{"formula": "acid-hydrolytic rupture of the Si–N linkage of Si(NH2)2F-NHSiH3 (a molecular model of silicon nitride) by H3O⁺ in aqueous media", "case": "plus 6 explicit H2O, etchant conc. 1 M, proceeding associatively on a path other than the lowest found", "xc": "LC-ωPBE-D3(BJ)/SMD//B3LYP-D4", "remark": "this method missed its lab check; ωB97M-V's Si-N barriers are far below those from measured etch rates", "Gibbs free energy barrier at 25 °C (largest rise from the reactants or any preceding minimum) [kJ mol⁻¹]": 30.9}